tetragonal YTlTe₄ (I4/mcm, tetragonal) / r²SCAN+rVV10 / formation enthalpy -0.82 eV per atom